Simulation summary

With r²SCAN, we obtain for rhombohedral KW<sub>2</sub>N<sub>3</sub> (space group R3m, no. 160) a density of 10.71 g/cm³, an energy above competing phases of 28 meV/atom, a cohesive energy of 5.73 eV/atom and a states at Fermi level of 0.14 per eV per atom.
With GGA-PBE, we obtain for Mn3IrN (space group P-4m2) a density of 10.73 g/cm³, an energy above competing phases of 9 meV/atom, a cohesive energy of 5.15 eV/atom and a states at Fermi level of 0.53 per eV per atom.
Calculations on triclinic Fe<sub>2</sub>O<sub>3</sub> (ferric oxide) (space group P-1, no. 2) with r²SCAN yield a density of 4.91 g/cm³, an energy above competing phases of 72 meV/atom and a cohesive energy of 5.19 eV/atom. When Fe2O3 (rhombohedral, R-3c) is measured, the cohesive energy is 4.97 eV per atom (atomization enthalpy at 298 K, thermochemical cycle). When Fe2O3 (α (hematite), R-3c) is measured, the density is 5.26 g/cm³.
Calculations on monoclinic LiAgPdI<sub>6</sub> (space group C2, no. 5) with r2SCAN+rVV10 yield a density of 5.69 g/cm³, an energy above competing phases of 12 meV/atom and a cohesive energy of 2.44 eV/atom.